Calculated properties

Crystal	Case	Theory	Remark	a-axis high-frequency permittivity ε_∞	High-frequency dielectric constant along b	Optical dielectric constant along the c axis
(Sc, Ta) co-doped anatase TiO2 (4 Sc_Ti + 4 Ta_Ti in 8 f.u.)	most stable ordering identified (P2/c), optimized at zero stress, undistorted anatase axes labeled so that a ≤ b	LDA	the same calculation in PBEsol on the r2SCAN+rVV10 structure missed its lab check	4.64	4.64	4.51
perovskite-structured SrZrO3	Pnma phase, (110) film biaxially strained by +2%, pseudocubic setting with a ≤ b	PBEsol on r2SCAN+rVV10 geometries	this method missed its lab check	4.68	4.68	4.66
rutile TiO2 with 1 Si for Ti in 8 formula units	(101) film clamped to the lattice of SnO2, space group P1, the ideal rutile cell's axes	PBEsol	the same calculation in PBEsol on the r2SCAN+rVV10 structure missed its lab check	5.58	5.53	7.41
(Zn, Sb) co-doped anatase TiO2 (1 Zn_Ti + 2 Sb_Ti in 8 f.u.)	most stable configuration found, fully relaxed cell, P2 symmetry, ideal anatase axes with a ≤ b	PBEsol on r2SCAN+rVV10 geometries	this method missed its lab check	5.61	5.61	5.31
rutile TiO2	(110) film at +3% biaxial strain, space group Ima2, the ideal rutile cell's axes a ≤ b	PBEsol on r2SCAN+rVV10 geometries	this method missed its lab check	6.90	6.90	8.28
perovskite SrHfO3 with 6 Ca for Sr in 8 formula units	one quasi-random cell, stress-free, space group P21/m, pseudocubic axes a ≤ b ≤ c	LDA	the same calculation in PBEsol on the r2SCAN+rVV10 structure missed its lab check	4.43	4.48	4.51
perovskite cell of 8 SrTiO3 units with co-substitution of 2 Sr by Y and 2 Ti by Al	one SQS realization, zero-stress geometry, s.g. P1, a ≤ b ≤ c in pseudocubic notation	PBEsol on r2SCAN+rVV10 geometries	this method missed its lab check	5.65	5.59	5.59
perovskite-structured CaSnO3	Pnma structure fully optimized at 0 GPa, pseudocubic axes chosen so that a ≤ b ≤ c	LDA	the same calculation in PBEsol on the r2SCAN+rVV10 structure missed its lab check	4.27	4.32	4.32